Simulation summary

With optB88-vdW//rev-vdW-DF2, we obtain for scission of surface-bound Mo(CH₂CHCH₂)₃(CH₂CHCH) into surface-bound Mo(CH₂CHCH₂)₃ and CH₂CHCH on Mo(110) predosed with O to 9.1 atoms/nm² (cell cross-section 1.75 nm^2) (remark: the same calculation in rev-vdW-DF2 missed its lab check on clean surfaces' barriers) a forward activation barrier from the adsorbed reactant of 0.54 eV and an activation barrier for the back reaction starting from separately adsorbed products of 1.21 eV.
Calculations on the loss of one F atom from adsorbed Al(C₂H₅)₂F to the Al/Ru-terminated RuAl(110) surface, leaving Al(C₂H₅)₂* and F* with r2SCAN+rVV10//rev-vdW-DF2 (remark: the same calculation in rev-vdW-DF2 missed its lab check; the slab's lower magnetic state isn't used; the top lies below the separated reactants or products) yield a forward activation barrier from the adsorbed reactant of 0.44 eV and a transition-state energy relative to the gas-phase reactant of -1.92 eV.
With rev-vdW-DF2, we obtain for the reaction AlH2(N(CH3)3)* → AlH2* + N(CH3)3* on Al/Cu-terminated θ-CuAl2(101) (remark: this method missed its lab check) a forward activation barrier from the adsorbed reactant of 0.73 eV.
Calculations on the reaction Ir(C2H4)2(acac)* → Ir(CH3C(O)CC(CH3)O)(C2H4)2* + H* on Ir(211) precovered with 2.2 B per nm² (1.82 nm² cell, acac: acetylacetonate) with optB88-vdW//rev-vdW-DF2 (remark: the same calculation in rev-vdW-DF2 missed its lab check on clean surfaces' barriers; it may split as it lands) yield a forward activation barrier from the adsorbed reactant of 0.65 eV.
With optB88-vdW//rev-vdW-DF2, we obtain for the reaction Al(CH3)2Cl* → Al(CH3)Cl* + CH3* on Al/Ni-terminated NiAl(110) precovered with 2.4 dmap per nm² (1.64 nm² cell, dmap: 1-dimethylamino-2-propoxide) (remark: the same calculation in rev-vdW-DF2 missed its lab check on clean surfaces' barriers; the layer has a lower arrangement that the search missed; the barrier may be too high, as the path starts above the reactants' lowest state; the layer rearranges into a higher form than its reference, and a lower one may exist) a forward activation barrier from the adsorbed reactant of 0.43 eV.
With r2SCAN+rVV10//rev-vdW-DF2, we obtain for the reaction SiH4* → SiH3* + H* on Si/Ti-terminated C54-TiSi2(131) (axes a < b < c) (remark: the same calculation in rev-vdW-DF2 missed its lab check) a forward activation barrier from the adsorbed reactant of 0.09 eV and a transition-state energy relative to the gas-phase reactant of -1.10 eV.
Calculations on the reaction CH3CH2OH* → CH3CHOH* + H* on Ru(0001) precovered with 1.3 dmpd per nm² (1.59 nm² cell, dmpd: 2,4-dimethylpentadienyl) with r2SCAN+rVV10//rev-vdW-DF2 (remark: the same calculation in rev-vdW-DF2 missed its lab check on clean surfaces' barriers) yield a forward activation barrier from the adsorbed reactant of 0.69 eV and an activation barrier for the back reaction starting from separately adsorbed products of 0.97 eV.
Calculations on the reaction Al(CH3)2I* → Al(CH3)2* + I* on Al-terminated D023-ZrAl3(110) with r2SCAN+rVV10//rev-vdW-DF2 (remark: the same calculation in rev-vdW-DF2 missed its lab check) yield a forward activation barrier from the adsorbed reactant of 0.08 eV and a transition-state energy relative to the gas-phase reactant of -1.53 eV.
Calculations on the reaction Hf(CH3O)(MeCp)2(CH3)* → Hf(CH3O)(MeCp)(CH3)* + (MeCp)* on Hf/N-terminated HfN(100) with RPBE//rev-vdW-DF2 (remark: only an estimate, as no saddle converged; the reactant is unbound in this method, so this means little) yield a forward activation barrier from the adsorbed reactant of 0.24 eV.
Calculations on the reaction CHCHCCHCHCHC* → CCHCHCHC* + C2H2* on Rh(100) with rev-vdW-DF2 (remark: this method missed its lab check) yield a forward activation barrier from the adsorbed reactant of 1.15 eV.
Calculations on the elementary step *CH₃C(O)CHC(CH₂)O → *CH₃CCHC(CH₂)O + *O on the Ni/Si-terminated (010) facet of NiSi in the cell setting with b < a < c with optB88-vdW//rev-vdW-DF2 (remark: the same calculation in rev-vdW-DF2 missed its lab check) yield a forward activation barrier from the adsorbed reactant of 1.25 eV.
Calculations on the elementary step Pt(CH₃)₂(CO)₂* + * → Pt(CH₃)₂(CO)* + CO* on Pt(111) with r2SCAN+rVV10//rev-vdW-DF2 (remark: the same calculation in rev-vdW-DF2 missed its lab check) yield a forward activation barrier from the adsorbed reactant of 0.07 eV and a transition-state energy relative to the gas-phase reactant of -3.16 eV.
With rev-vdW-DF2, we obtain for the reaction CoH(PF3)4* → Co(PF3)4* + H* on Si-terminated CoSi2(111) precovered with 5.4 Cl per nm² (1.49 nm² cell) (remark: this method missed its lab check on clean surfaces' barriers; only an estimate, as no saddle converged) a forward activation barrier from the adsorbed reactant of 0.74 eV, a transition-state energy relative to the gas-phase reactant of -0.01 eV and a difference in gas-referenced transition-state energy between the covered and clean surfaces (covered − clean) of -0.34 eV.
With r2SCAN+rVV10//rev-vdW-DF2, we obtain for the splitting of surface-bound AlH(CH₃)₂ into adsorbed Al(CH₃)₂ and one hydrogen adatom on the aluminum-terminated (110) face of Al₃Ta precovered with 8.6 chlorine atoms per square nanometer (cell cross-section 1.4 nm^2) (remark: the same calculation in rev-vdW-DF2 missed its lab check on clean surfaces' barriers; the surface itself rearranges; the layer rearranges into a lower form than its reference; the layer has a lower arrangement that the search missed; counts from the reactant's rearranged layer; may include a further rebuilding of the surface; the barrier may be too low, as DFT didn't follow the whole path) a forward activation barrier from the adsorbed reactant of 0.10 eV.
With r2SCAN+rVV10//rev-vdW-DF2, we obtain for H loss from SiH₂I₂* to form SiHI₂* and H* on the Si-terminated (112) facet of tetragonal-phase WSi₂ already carrying 14.5 Si adatoms per nm² (cell cross-section 1.24 nm^2) (remark: the same calculation in rev-vdW-DF2 missed its lab check on clean surfaces' barriers; the surface itself rearranges; the layer rearranges into a lower form than its reference; an adsorbed state may be short-lived; the search may have missed a lower arrangement of the layer) a forward activation barrier from the adsorbed reactant of 0.36 eV.
Calculations on Si₃H₈* → SiH₃SiH₂SiH₂* + H* on Ru/Si-terminated CsCl-type RuSi(110) with 12.3 F/nm² preadsorbed (cell cross-section 0.97 nm^2) with optB88-vdW//rev-vdW-DF2 (remark: the same calculation in rev-vdW-DF2 missed its lab check on clean surfaces' barriers; the surface itself rearranges; the layer rearranges into a lower form than its reference; an adsorbed state may be short-lived; it may split as it lands; the layer has a lower arrangement that the search missed; counts from the reactant's rearranged layer; may include a further rebuilding of the surface) yield a forward activation barrier from the adsorbed reactant of 0.42 eV.
Calculations on bond scission in CH₃CH₂C* yielding CH₃CHC* + H* on Si-terminated HfSi(210) (axes chosen so that b < c < a) with r2SCAN+rVV10//rev-vdW-DF2 (remark: the same calculation in rev-vdW-DF2 missed its lab check) yield a forward activation barrier from the adsorbed reactant of 0.59 eV.
Calculations on CH₃CHCH* dissociating to CH₂CHCH* + H* on Al/Cu-terminated η2-CuAl(001) (b < c < a) with rev-vdW-DF2 (remark: this method missed its lab check) yield a forward activation barrier from the adsorbed reactant of 1.09 eV.